Calculated properties

Au3Ag2In (space group No. 187) was studied in PBEsol, where its bulk resistivity at room temperature equals 6.2 μΩ cm.

Ti4AuSiC2 (space group No. 187) was studied in r2SCAN, where its bulk resistivity at room temperature equals 43.3 μΩ cm.

LaAl3 (lanthanum trialuminide) (space group No. 166) was studied in r2SCAN, where its bulk resistivity at room temperature equals 56.0 μΩ cm.

Sr2YS3 (space group No. 164) (cell parameters taken from Ca2YS3) was studied in PBEsol, where its bulk resistivity at room temperature equals 22.6 μΩ cm.

Within PBEsol, LaZrN2 (space group R-3m) (on the lattice of YZrN2) is found to have a bulk resistivity at room temperature of 11.6 μΩ cm.

Within PBEsol, Ag3AuCu2Sn2 (space group Amm2) is found to have a bulk resistivity at room temperature of 14.1 μΩ cm.

ordered Zr0.25Ti0.75B (space group No. 25) was studied in r2SCAN, where its bulk resistivity at room temperature equals 29.7 μΩ cm.

Within r2SCAN, ZrNbWN3 (space group No. 164) is found to have a bulk resistivity at room temperature of 74.8 μΩ cm.